Formula, Symmetry, Case, Method, Remark, Formation energy [eV]
TaNbRu4Co2, Pmm2, "neutral Ru vacancy (site 3 of 4), 32-atom cell, from the pure elements", r2SCAN+rVV10, -, 2.6
AlHf3C2 MAX phase, P63/mmc, "neutral vacant Al site (VAl), 36-atom cell, chemical potentials of the pure elements", HSE06, doubtful: it includes the strain energy of another functional's geometry, 3.2
Y2Pt9Ag, P4/mmm, "neutral Y vacancy, 24-atom cell, from the pure elements", HSE06, doubtful: it includes the strain energy of another functional's geometry, 6.2
AgPdLa2Ge2, P-6m2, "neutral vacant Pd site (VPd), 24-atom cell, chemical potentials of the pure elements", PBEsol, -, 1.8